First-principles data

1. HfZrGe2O8 (C2), Ga substituting for Ge (site 1 of 2), 1 in 4: PET-OMat-S (machine-learned potential) substitution energy 1.41 eV
2. In4AlSb5 (Cm), Ge substituting for In (site 1 of 4), 1 in 12: DFT (LDA) (remark: doubtful: it includes the strain energy of another functional's geometry) substitution energy 0.81 eV
3. cubic perovskite KZnF₃, silver on the zinc site (Ag_Zn), 1 in every 8 substituted: vdW-DF-cx (remark: doubtful: it includes the strain energy of another functional's geometry) substitution energy 4.74 eV
4. SnSi₃Ge₄ (Amm2), gallium on the tin site (Ga_Sn), biaxial ε∥ = -2% on (001), doping level 1/4: PET-MAD-S 1.6 (machine-learned potential) substitution energy -0.62 eV
5. Li2AuCd (Fm-3m), In substituting for Cd, 1 in 8: AM05 (remark: doubtful: it includes the strain energy of another functional's geometry) substitution energy -0.06 eV
6. delta-MoN (P6₃mc), indium on the molybdenum site (In_Mo) (site 2 of 2), 1 in every 16 substituted: PET-OMAD-S (machine-learned potential) substitution energy 3.83 eV
7. CaMg4Y (F-43m), Cd substituting for Mg, 1 in 16: DFT-PBEsol substitution energy -0.52 eV
8. Cd₂TeSe (P4̄m2), gallium on the cadmium site (Ga_Cd), 1 in every 16 substituted: DFT-r2SCAN (remark: doubtful) substitution energy 1.04 eV
9. Si₃GeO₈ (P1), aluminum on the silicon site (Al_Si) (site 1 of 3), 1 in every 6 substituted: BLYP+D3(BJ) (remark: doubtful: it includes the strain energy of another functional's geometry) substitution energy 1.52 eV
10. W₂MoSi₆ (C2/m), bismuth on the silicon site (Bi_Si) (next to 2 Mo, 5 Si and 3 W), 1 in every 30 substituted: DFT-r2SCAN substitution energy 4.38 eV
11. Ru2CoCuAl8 (P4/mmm), Fe substituting for Ru (next to 8 Al and 2 Co), 1 in 8: r2SCAN+rVV10 substitution energy 1.11 eV
12. BaSrTi₂O₆ (R3m), chlorine on the oxygen site (Cl_O) (6-fold site), 1 in every 18 substituted: MACE-MPA-0 (machine-learned potential) substitution energy 2.65 eV
13. TaNbO₅ (P1), titanium on the tantalum site (Ti_Ta) (site 3 of 3), 1 in every 6 substituted: DFT-r2SCAN substitution energy 2.00 eV
14. InGaP₂ (Pm), tin on the phosphorus site (Sn_P) (site 4 of 6), 1 in every 12 substituted: DFT-PBEsol substitution energy 1.84 eV
15. Bi₂Sb₂S₃Te₃, lead on the antimony site (Pb_Sb) (site 1 of 2) in a sheet, 1 in every 4 substituted: PET-OMat-S (machine-learned potential) substitution energy -0.20 eV
16. Sn₂S₂SeTe (P1), bromine on the sulfur site (Br_S) (site 4 of 4), 1 in every 8 substituted: DFT-r2SCAN (remark: doubtful: it includes the strain energy of another functional's geometry) substitution energy -0.36 eV
17. HfTiCl₈ (P2), niobium on the titanium site (Nb_Ti), 1 in every 4 substituted: PBE+D3(BJ) substitution energy 1.85 eV
18. LaNiSi (I4₁md), cobalt on the nickel site (Co_Ni), (001) biaxial strain ε∥ = -1.5% (ordered-cell indexing), 1 of 10 sublattice sites: MACE-MPA-0 (machine-learned potential) substitution energy 0.46 eV
19. GaBAs₂ (R3m), cadmium on the gallium site (Cd_Ga), 1 in every 7 substituted: DFT (LDA) (remark: doubtful: it includes the strain energy of another functional's geometry) substitution energy 1.23 eV
20. SnGe3Se8 (P-4), In substituting for Ge (site 1 of 2), 1 in 6: DFT-PBEsol substitution energy 0.35 eV
21. Mg₂GeHfO₆ (R3), bismuth on the hafnium site (Bi_Hf), 1 in every 4 substituted: DFT-PBE (remark: doubtful: it includes the strain energy of another functional's geometry) substitution energy 8.41 eV
22. hexagonal MoSi₂, tin on the molybdenum site (Sn_Mo), 1 in every 9 substituted: DFT-PBE (remark: doubtful: it includes the strain energy of another functional's geometry) substitution energy 6.51 eV
23. Lu₂Zn₁₇ (R3̄m), aluminum on the zinc site (Al_Zn) (10-fold site), 1 in every 34 substituted: PET-OMAD-S (machine-learned potential) substitution energy 0.10 eV
24. 15R-SiC (R3m), boron on the carbon site (B_C) (site 2 of 5), 1 in every 20 substituted: DFT-PBE substitution energy 2.08 eV
25. WMoS₄ (P6̄m2), antimony on the tungsten site (Sb_W), 1 in every 4 substituted: PET-MAD-S 1.6+D3(BJ) (machine-learned potential) substitution energy 5.12 eV
26. WMo₂SnTe₈ (Pm), antimony on the tellurium site (Sb_Te) (site 8 of 8), 1 in every 16 substituted: r2SCAN+D3(BJ) substitution energy 0.73 eV
27. KNa₄Cl₅ (C2/m), cadmium on the sodium site (Cd_Na) (site 1 of 2), 1 in every 12 substituted: MACE-MPA-0+D3(BJ) (machine-learned potential) substitution energy 2.98 eV
28. ThGa₂ (I4₁/amd), indium on the gallium site (In_Ga), biaxial ε∥ = +1.6% on (001), doping level 1/20: DFT-PBEsol substitution energy 0.78 eV
29. Ba₂Ag₂CS (P6̄m2), arsenic on the carbon site (As_C), 1 in every 4 substituted: DFT-PBE (remark: doubtful: it includes the strain energy of another functional's geometry) substitution energy -4.21 eV
30. YAl₂Ge₂ (P3̄m1), antimony on the germanium site (Sb_Ge), 1 in every 12 substituted: DFT-r2SCAN substitution energy 0.81 eV
31. δ-TiH2 (Fm-3m), O substituting for H, 1 in 16: DFT-r2SCAN substitution energy -3.58 eV
32. L21 LuAu₂In, silver on the gold site (Ag_Au), 1 in every 16 substituted: DFT-PBE substitution energy 0.59 eV